Crystal & Space group & System & Method & Remark & a_iso(¹¹⁹Sn) [MHz] & Anisotropic ¹¹⁹Sn hyperfine coupling constant b (A∥ = a + 2b) [MHz] \\
\hline
rutile SnO2 & P42/mnm & Bi on Sn's site, charge 0, spin 1/2, about D2h symmetry, nucleus: Sn with 6 O at 2.06 to 2.07 Å, 5.73 Å from the atom with the most spin, mean of 8 alike & DD-PBE0 on HSE06 geometries & the isotropic part lacks core polarization & -40.5 & -0.30 \\
zinc-blende SiGe & F-43m & Sn on Ge's site next to a vacancy of Si, an ordered alloy, charge -1, spin 1/2, about Cs symmetry, nucleus: Sn with 3 Si at 2.73 Å and 3 Ge at 2.94 to 3.02 Å, part of the defect, 3.02 Å from the atom with the most spin & PBEsol on HSE06 geometries & sensitive to the k-mesh; rough, as it's sensitive to the k-mesh; the isotropic part lacks core polarization & 74.3 & -1.02 \\
InGaZnO4 & P2/m & Sn on Ga's site next to Zn on Ga's site, Ga and Zn ordered in rows, charge +1, spin 1/2, about C1 symmetry, nucleus: Sn with 5 O at 1.97 to 2.06 Å, part of the defect, 4.03 Å from the atom with the most spin & r2SCAN on HSE06 geometries & the isotropic part lacks core polarization & 24.5 & -0.29 \\
monoclinic HfO2 & P21/c & Sn on Hf's site next to Sr on Hf's site, charge -1, spin 1/2, about C1 symmetry, nucleus: Sn with 6 O at 1.99 to 2.14 Å, part of the defect, 2.78 Å from the atom with the most spin & DD-PBE0 on HSE06 geometries & this charge is never the stable one; the isotropic part lacks core polarization & 108 & 4.54 \\
c-In2O3 & - & Sn–O defect pair (Sn_In–O_i), charge 0, spin 1/2, on the In site with 6 O at a mean 2.19 Å, about C1 symmetry, nucleus: Sn with 7 O at 2.04 to 2.22 Å, part of the defect, 2.04 Å from the atom with the most spin & r2SCAN on HSE06 geometries & this charge is never the stable one; the isotropic part lacks core polarization & 267 & 7.28 \\
quartz (SiO2) & P3221 & As–Sn defect pair (AsSi–SnSi), charge 0, spin 1/2, about C1 symmetry, nucleus: Sn with 4 O at 1.90 to 1.93 Å, part of the defect, 3.25 Å from the atom with the most spin & PBEsol on HSE06 geometries & this charge is never the stable one; the isotropic part lacks core polarization & -104 & -1.64 \\
diamond (C) & - & Al–Sn defect pair (AlC–SnC), charge 0, spin 1/2, about Cs symmetry, nucleus: Sn with 6 C at 1.95 to 2.42 Å and 1 Al at 2.32 Å, part of the defect, 2.13 Å from the atom with the most spin & DFT-HSE06 & the isotropic part lacks core polarization & -339 & -31.3 \\